DFT results

Calculations on a hexagonal ScAuIn(10-10) slab (space group P63/mmc) (film thickness 8.3 Å) with HSE06 yield a vacuum work function of 3.1 eV.